PbSbF7 (P-1) by HSE06 → calculated minimum direct energy gap 5.70 eV